At the HISS level, an N vacancy with added H and F near the interface of Si3N4 on the polar faces of GaN (depth 1.4 Å in the GaN, Ga-polar (0001) face against Si3N4, interface 1) (remark: one site in one model; a lower state of another sort isn't counted; not checked against measurements) shows a binding energy (positive if bound) relative to a free H atom and a free F atom (Fermi level at the CBM of GaN) of 5.70 eV. According to r2SCAN meta-GGA, an O vacancy decorated with H and F near the interface of amorphous HfO2 on amorphous InGaZnO4 (a-HfO2 side of interface 1, d = 0.0 Å) (remark: one site in one model; includes a wider rearrangement of the stack; a lower structure may be missing; not checked against measurements) has a binding energy (positive if bound) relative to free H and F atoms, charge +2 before and after of 8.00 eV, a passivation energy relative to free H and F atoms (positive for binding), E_F at the valence-band top of a-InGaZnO4 of 8.00 eV, a dissociation energy into a free H atom plus a free F atom, Fermi level at midgap of amorphous InGaZnO4 of 8.00 eV and an energy to remove one H and one F atom to the free-atom limit, Fermi level at the bottom of the a-InGaZnO4 conduction band of 8.00 eV. At the HISS level, an O vacancy decorated with H and F near the interface of amorphous Al2O3 on amorphous SiO2 (a-Al2O3 side of interface 1, d = 1.2 Å) (remark: one site in one model; includes a wider rearrangement of the stack; not checked against measurements) shows a binding energy (positive if bound) relative to free H and F atoms, charge 0 before and after of 10.41 eV and an energy to remove one H and one F atom to the free-atom limit, Fermi level at the bottom of the a-Al2O3 conduction band of 10.41 eV.